formula	symmetry	system	theory	remark	result
La2VNiO6	R-3, no. 148	biaxial ε_∥ = +1%, (0001) plane	HSE	not the ground state	theoretical band gap 2.78 eV
Li3Ba2SrAsSb2	Amm2, no. 38	-	PET-OMat-S (machine-learned potential)	without LO-TO splitting	highest phonon wavenumber at q = 0 (without LO–TO splitting) 263 1/cm